## Ca2Li3SbO6 [C2/m, monoclinic]
r²SCAN results
magnetic moment per atom: 0.00 μB/atom

## CuMg2Ba2P3 [P6_3/mmc, hexagonal]
r2SCAN+rVV10 results
magnetic moment per atom: 0.00 μB/atom

## CdRh4Mg3 [R-3m, rhombohedral]
r²SCAN results
magnetic moment per atom: 0.00 μB/atom

## HgCu2GeTe4 [I-4, tetragonal]
r2SCAN+rVV10 results
magnetic moment per atom: 0.00 μB/atom

## Ni3Au4 [I4/mmm]
r²SCAN results
remark: the magnetic order is undecided
magnetic moment per atom: 0.17 μB/atom

## Nb3Ta [Fm-3m, cubic]
r²SCAN results
magnetic moment per atom: 0.00 μB/atom

## BiRhS [P213]
HSE06+D3 results
magnetic moment per atom: 0.00 μB/atom

## Th5GeSe4 [Immm]
r²SCAN results
magnetic moment per atom: 0.00 μB/atom

## CuCaSb [P6_3/mmc, hexagonal]
rev-vdW-DF2 results
magnetic moment per atom: 0.00 μB/atom

## In5CuCa [P4/mmm, tetragonal]
r²SCAN results
magnetic moment per atom: 0.00 μB/atom

## InMg2AgS4 [Pmn2_1, orthorhombic]
r²SCAN results
magnetic moment per atom: 0.00 μB/atom

## PbZrO4 [Pnc2]
r²SCAN results
magnetic moment per atom: 0.00 μB/atom

## ScRhTe [F-43m]
r²SCAN results
magnetic moment per atom: 0.00 μB/atom

## NiTi4C2 [Cmcm, orthorhombic]
r²SCAN results
magnetic moment per atom: 0.00 μB/atom

## Al10Co2Th [Cmcm, orthorhombic]
r²SCAN results
magnetic moment per atom: 0.00 μB/atom

## Sr2Au3Sb [Fmmm]
r²SCAN results
magnetic moment per atom: 0.00 μB/atom

## Au3Lu3Sb4 [I-43d, cubic]
HSE06 results
magnetic moment per atom: 0.00 μB/atom

## ScAuO2 [R-3m, rhombohedral]
r²SCAN results
magnetic moment per atom: 0.00 μB/atom

## InTcZr2 [Fm-3m, cubic]
r²SCAN results
magnetic moment per atom: 0.00 μB/atom

## Li4NCl [R-3m]
HSE06 results
magnetic moment per atom: 0.00 μB/atom

## LuBiO3 [R3c]
HSE06 results
magnetic moment per atom: 0.00 μB/atom

## Mg3MnO4 [Cmmm]
r2SCAN+U results
magnetic moment per atom: 0.00 μB/atom

## Fe3Ni13 [P-6m2]
r²SCAN results
magnetic moment per atom: 1.15 μB/atom

## MgMoO4·H2O [P-1]
r²SCAN results
magnetic moment per atom: 0.00 μB/atom